Calculated properties

Hf₂ScPdCu₂Zn₃ (Amm2) by optB86b-vdW -> DOS within ~0.4 eV of EF 0.743 states/eV per atom
Sc₃Rh₂Ag (P4/mmm), neutral vacancy on the Ag sublattice, 24-site supercell by HSE06 -> DOS within ~0.4 eV of EF 0.459 states/eV per atom
NbW₃Se₆Te₂ (P3m1) by HSE12s -> DOS within ~0.4 eV of EF 0.208 states/eV per atom
Zr₆N₂O (Pnnm) by r²SCAN -> DOS within ~0.4 eV of EF 0.635 states/eV per atom
CaRuGa₂ (R-3m) by GGA-PBEsol -> DOS within ~0.4 eV of EF 0.497 states/eV per atom
A15-type V₃Ge by WC -> DOS within ~0.4 eV of EF 1.295 states/eV per atom
Ti4MoCo3 (P4/mmm) by r²SCAN -> DOS within ~0.4 eV of EF 0.951 states/eV per atom
YIrZn (P31m), Sc substituting for Y, 1 in 9 by GGA-PBEsol -> DOS within ~0.4 eV of EF 0.478 states/eV per atom
Pt₉Zn₂Sn (P4/mmm), Au dopant on a Pt site (site 1 of 4), 1/18 substitution by r²SCAN -> DOS within ~0.4 eV of EF 0.622 states/eV per atom
Zr₂Ti₆Si₇Ge (Cm), neutral Zr on the Ti site (site 5 of 5), 32-site supercell by GGA-PBEsol -> DOS within ~0.4 eV of EF 0.381 states/eV per atom
Zr₁₀Si₇ (P-31m), neutral C at an interstitial site, 34-site supercell by r2SCAN+D3(BJ) -> DOS within ~0.4 eV of EF 0.559 states/eV per atom
Nb₂NiSi₂ (Immm), vanadium dopant on a Nb site, V doping level: 12.5% by TM -> DOS within ~0.4 eV of EF 0.379 states/eV per atom
Sc4ZrCu (P4/mmm), neutral Sc-on-Zr antisite, 24-atom cell by r²SCAN -> DOS within ~0.4 eV of EF 1.267 states/eV per atom
PtNi5Sn2 (I4/mmm) by GGA-PBEsol -> DOS within ~0.4 eV of EF 0.743 states/eV per atom
Mn₃AlTe₆ (P1), P dopant on a Te site (next to 5 Mn), 1/18 substitution by r²SCAN -> DOS within ~0.4 eV of EF 0.418 states/eV per atom, electron spin polarization in an energy window around EF 35.80 %, total magnetic moment per cell 31.63 μB, largest atomic spin magnetic moment 3.896 μB
Nb₃W₂Mo₄ (P-3m1) by GGA-PBEsol -> DOS within ~0.4 eV of EF 0.524 states/eV per atom